First-principles data

According to DFT (r2SCAN), an In atom (bonded to 5 O and 1 H; to 5 O without the defect; 1.90 Å from the defect) at interstitial H (charge -1; as H on metal; nearest metals In at 1.8 Å, In at 1.9 Å, In at 2.8 Å, Ga at 3.1 Å and In at 3.5 Å) in In-Ga-Zn oxide (amorphous, 5:1:6 metal atomic ratio) (remark: such values missed their lab check, which had only other elements; a learned potential made the glass; usually not the lowest form at this charge; includes a lasting rearrangement of the glass) has a ¹¹⁵In NQCC (C_Q) of -269 MHz and a quadrupole asymmetry parameter η of 0.31.

According to hybrid DFT (HSE06), La on Hf's site next to Ti on Hf's site in HfZrO4 (Pc) (an ordered alloy, in its lowest form at each charge) (remark: the pair may not be bound; not checked against measurements) has a transition level ε(2-/-) measured from the VBM of 4.03 eV, a ∂(ε(-1/-2) − E$_{VBM}$)/∂P of 17 meV/GPa and a d[E$_{C}$ − ε(-1/-2)]/dP of -6 meV/GPa.